orthorhombic La2Zn2Al4SiGe in Amm2
functional: r²SCAN
N(E) within ~0.2 eV of EF: 0.494 states/eV per atom

monoclinic CsRbAuF6 in Cm, +2% biaxial strain in the (010) plane
functional: GGA-PBEsol
V/N: 18.6 Å³/atom

cubic Na2RuBr6 in Fm-3m
functional: GGA-PBEsol
remark: without LO-TO splitting
highest-frequency Γ mode without LO–TO splitting: 254 cm-1

rhombohedral Ba3Ca3Bi2SbH3 in R32
functional: AM05
mh* (harmonic average over directions): 0.760 m_0
energy of mixing ΔE_mix (reference states: BaCaBiH and BaCaSbH, both in space group P-6m2): 0.491 meV atom⁻¹